monoclinic Y3Ru3Ga8 (C2/m), neutral Ga-on-Ru antisite defect (Ga_Ru) (6-fold site), 28-atom cell
functional: HSE06
density of states N(E) averaged over approximately EF ± 0.4 eV: 0.385 states/eV per atom

tetragonal Sc2Rh5GaB2 (P4/mbm), Al dopant on a B site (Al_B), 1 in 8
functional: PBEsol
density of states N(E) averaged over approximately EF ± 0.4 eV: 0.313 states/eV per atom

trigonal TaWMo2C4 (P3m1), (11-20) slab, 7.3 Å film
functional: HSE06
density of states N(E) averaged over approximately EF ± 0.2 eV: 0.406 states/eV per atom

cubic YPdAuIn (F-43m), neutral Y-on-In antisite defect (Y_In), 32-atom cell, from the pure elements
functional: MACE-MPA-0 (machine-learned potential)
E_f: -0.2 eV

monoclinic Sc4AsSb2Bi (P2/m)
functional: TM
density of states N(E) averaged over approximately EF ± 0.4 eV: 0.208 states/eV per atom

CaAuZn2, (010) surface slab, about 10 Å thick (on the ordered crystal's own axes), with Mg for the outermost Ca
functional: HSE06
remark: doubtful
density of states N(E) averaged over approximately EF ± 0.2 eV: 0.423 states/eV per atom

Ba3CrN3 (P63/m)
functional: r2SCAN
density of states N(E) averaged over approximately EF ± 0.4 eV: 0.169 states/eV per atom

monoclinic Y6C2NTe3 (C2/m), (010) slab, 5.6 Å film
functional: SOGGA
density of states N(E) averaged over approximately EF ± 0.2 eV: 0.582 states/eV per atom

hexagonal CaAgP (P-62m)
functional: LDA
formation enthalpy: -0.9 eV atom⁻¹

tetragonal BaCuAs (I41md), (100) slab, 11.0 Å film
functional: r2SCAN
electron work function: 3.0 eV

monoclinic InGaAl4P2Sb4 (Cm)
functional: evGW@r²SCAN
computed energy band gap: 1.6 eV

orthorhombic MgCd2S2Se (Imm2), (100) slab, 10.4 Å film
functional: HSE06
mean NN distance: 2.487 Å
distance between the top and bottom atomic planes of the slab: 8.847 Å
shortest interatomic distance: 2.409 Å

tetragonal Cs2MoOBr5 (I4mm)
functional: r2SCAN
volume: 35 Å³/atom

RhCoP (P4/nmm)
functional: r2SCAN
density of states N(E) averaged over approximately EF ± 0.4 eV: 0.785 states/eV per atom

monoclinic In2TiF6 (C2/m), (010) slab, 3.8 Å film
functional: PBEsol
electron affinity (EA): 4.1 eV

monoclinic Hf4PdPtNi2Si4 (Pm)
functional: LAK
me*: 0.90 mₑ

trigonal Rh2Ni (P-3m1)
functional: PBEsol
elastic tensor component C13: 142.5 GPa
elastic tensor component C33: 483.9 GPa
elastic tensor component C44: 129.5 GPa
max. atomic spin moment ms: 0.568 μB
Poisson's ratio (Hill): 0.270
aggregate compressional wave velocity VP: 6.286 km/s

LiNi2Si, (110) film, about 10 Å thick, with Cu for the outermost Li
functional: HSE06
computed energy band gap: 0.0 eV

cubic Ag4TeO4S (P213), Fe dopant on an Ag site (Fe_Ag) (6-fold site), 1 in 16
functional: r2SCAN
remark: doubtful: the moment doesn't fit the electron count, so bands are partly filled on this k-mesh
total spin moment per cell: 3.25 μB
max. atomic spin moment ms: 3.087 μB

hexagonal Ni7Cu2 (P-62m), neutral Ni monovacancy (V_Ni) (13-fold site), 27-atom cell, Cu-rich
functional: PBEsol
E_f: 1.7 eV

orthorhombic K2Ni3S4 (Fddd)
functional: HSE06
computed Eg^dir: 2.452 eV

monoclinic Cu2HgSiSSe3 (Cm)
functional: PBEsol+U
directionally averaged hole effective mass (harmonic mean): 0.231 mₑ

MoRu4Co (P-6m2), (11-20) surface, 5.4 Å film
functional: r2SCAN
magnetic moment per atom: 0.6 μB per atom

1T-NbSe2 (P-3m1)
functional: r²SCAN+rVV10
density of states N(E) averaged over approximately EF ± 0.4 eV: 0.525 states/eV per atom